Calculated properties

Compound & Symmetry & System & Theory & Remark & Result \\
\hline
orthorhombic Sc$_3$RhC$_4$ & Immm, orthorhombic & r²SCAN geometry, a < b < c setting & LAK + Boltzmann transport with a constant mean free path & the same calculation in r2SCAN missed its lab check; the lattice has imaginary phonons at 295 K in one or more functionals; a component's sign depends on the scattering that is assumed; so anisotropic that a polycrystal's value can lie far from the mean & ordinary R$_H$ at 295 K (H ∥ a, low-field limit, negative if electron-like) -3.55 ×10⁻¹⁰ m³/C; ordinary Hall coefficient for B ∥ b and ω$_{cτ}$ ≪ 1 at 295 K (R$_H$ < 0 for electrons) 6.75 ×10⁻¹⁰ m³/C; weak-field ordinary Hall constant at 295 K for a c-axis field (positive if hole-like) 3.05 ×10⁻¹⁰ m³/C; direction-averaged ordinary low-field Hall coefficient R$_H$ at 295 K (negative for electrons) 2.08 ×10⁻¹⁰ m³/C \\
monoclinic BaSb$_2$ & P2$_1$/m, monoclinic & r²SCAN meta-GGA geometry, axes labelled c, a, b from longest to shortest & PBEsol + Boltzmann transport with a constant mean free path & the same calculation in r2SCAN missed its lab check; without dispersion, so weakly bound layers or chains may lie too far apart & direction-averaged ordinary low-field Hall coefficient R$_H$ at 295 K (negative for electrons) -37.9 ×10⁻¹⁰ m³/C \\
tetragonal diplatinum silicide & I4/mmm, tetragonal & r2SCAN-relaxed structure & r2SCAN + Boltzmann transport with a constant mean free path & this method missed its lab check; the mean Hall coefficient's sign depends on the scattering that is assumed; the bands' parts of the mean Hall coefficient nearly cancel, so unequal scattering could change even its sign; so anisotropic that a polycrystal's value can lie far from the mean & ordinary R$_H$ at 295 K (H ∥ a, low-field limit, negative if electron-like) -0.301 ×10⁻¹⁰ m³/C; weak-field ordinary Hall constant at 295 K for a c-axis field (positive if hole-like) 0.799 ×10⁻¹⁰ m³/C; direction-averaged ordinary low-field Hall coefficient R$_H$ at 295 K (negative for electrons) 0.066 ×10⁻¹⁰ m³/C \\
thiospinel CuIr$_2$S$_4$ & Fd$\bar{3}$m, cubic & r2SCAN-relaxed structure & r2SCAN + SOC + Boltzmann transport with a constant relaxation time & the same calculation in r2SCAN missed its lab check on Hall coefficients for a constant mean free path; the mean Hall coefficient's sign depends on the scattering that is assumed & 295 K ordinary Hall coeff. (low field, − for electrons, + for holes) -2.43 ×10⁻¹⁰ m³/C \\